{"formula": "Li13Zn11N12", "sg": "P1", "xc": "DFT (r2SCAN)", "density [g cm⁻³]": 4.70, "signed distance to the hull of all other phases (positive above) [meV per atom]": 29, "cohesive energy per atom [eV per atom]": 2.98, "total density of states (TDOS) at EF [per eV per atom]": 0.17}
{"formula": "TaCoSi(101) slab", "sg": "Pnma", "case": "NM calculation", "xc": "DFT-PBEsol", "surface energy per unit area [J m⁻²]": 3.16}
{"formula": "Pb5Zr12N8", "sg": "P-6m2", "case": "(0001) surface", "xc": "DFT (r2SCAN)", "E_vac − EF [eV]": 4.66}
{"formula": "Ba5Ru8O24(O2)2", "sg": "C2/m", "xc": "DFT (r2SCAN)", "weighted surface energy of the Wulff shape [J m⁻²]": 0.44, "percentage of total facet area from the dominant form in the equilibrium morphology [%]": 61, "Wulff shape flatness": 3.29, "Wulff shape elongation": 1, "E_f of a 5 nm nanoparticle [eV per atom]": -1.533}
{"formula": "Mo8Re4PdSb2", "sg": "I4/mmm", "xc": "DFT (r2SCAN)", "formation energy from the elements [eV per atom]": 0.08}
{"formula": "Ho3Ac(OH)12", "sg": "P-6", "xc": "DFT (r2SCAN)", "remark": "4f moments left out", "total magnetic moment per atom [μB/atom]": 0.00}
{"formula": "K7NaSn8O12(0001) slab", "sg": "R32", "xc": "DFT (r2SCAN)", "remark": "may be polar", "surface energy per unit area [J m⁻²]": 0.49}
{"formula": "PbZr2O6", "sg": "P2_1/c", "xc": "DFT (r2SCAN)", "density [g cm⁻³]": 7.27}
{"formula": "Cu3AsSeS3", "sg": "Cm", "xc": "DFT (r2SCAN)", "density [g cm⁻³]": 4.84, "signed distance to the hull of all other phases (positive above) [meV per atom]": 33, "cohesive energy per atom [eV per atom]": 3.50, "total density of states (TDOS) at EF [per eV per atom]": 0.09}
{"formula": "palmierite-type Ba3Nb2O8", "xc": "hybrid DFT (HSE06)", "calculated band gap [eV]": 6.14}
{"formula": "Bi15CuTi15MoO56", "sg": "C2", "xc": "hybrid DFT (HSE06)", "calculated band gap [eV]": 1.80}
{"formula": "Gd16Si7O36(AsO4)", "sg": "P1", "xc": "DFT (r2SCAN)", "mean atomic volume [Å^3/atom]": 13.1}
{"formula": "Zr5Si3C(10-11) slab", "sg": "P6_3/mcm", "xc": "DFT (r2SCAN)", "E_vac − EF [eV]": 3.28}
{"formula": "vanadyl arsenate", "sg": "Pnma", "xc": "r2SCAN+rVV10", "formation energy from the elements [eV per atom]": -1.90}
{"formula": "yttrium oxysulfide", "sg": "P6_3/mmc", "xc": "DFT (r2SCAN)", "mean atomic volume [Å^3/atom]": 16.5}
{"formula": "C5H6O2N2", "sg": "Ibam", "xc": "derived from HSE06, and from the study of self-trapping (r2SCAN+rVV10, with the carrier's self-interaction removed), with any spin-orbit correction", "calculated conduction band minimum relative to the small hole polaron level, with any spin-orbit correction to Eg [eV]": 3.79}
{"formula": "In2Se2S", "sg": "I4_1md", "xc": "r2SCAN+rVV10", "total magnetic moment per atom [μB/atom]": 0.00}
{"formula": "MgGa2N2", "sg": "P3m1", "case": "interstitial H", "xc": "DFT (r2SCAN)", "remark": "may include the filling of a band", "interstitial hydrogen binding energy [eV]": -1.50}
{"formula": "SrCaSiO4", "sg": "P21/c", "case": "(001) surface", "xc": "r2SCAN+rVV10", "surface energy per unit area [J m⁻²]": 1.05}
{"formula": "Cs5Ba4Ca10Sn5As4", "sg": "P4mm", "xc": "r2SCAN+rVV10", "formation energy from the elements [eV per atom]": -0.88}
{"formula": "AgAu2Sc3O6", "sg": "Cmcm", "xc": "hybrid DFT (HSE06)", "total magnetic moment per atom [μB/atom]": 0.00}
{"formula": "Cs2Ge2SiO7(100) slab", "sg": "Pmn2_1", "case": "alternate slab termination", "xc": "r2SCAN+rVV10", "remark": "may be polar", "surface energy per unit area [J m⁻²]": 1.23}
{"formula": "Ba24AuZr5O34(O2)", "sg": "P1", "xc": "r2SCAN0", "density [g cm⁻³]": 6.21, "signed distance to the hull of all other phases (positive above) [meV per atom]": 93}
{"formula": "AgBe2InSe4", "sg": "I-4", "case": "Li at the Be position (LiBe)", "xc": "the study of a defect (r2SCAN, against HSE06's band edges)", "formation energy of the defect with the Fermi level at mid-gap, under growth conditions that favour it [eV]": 0.15}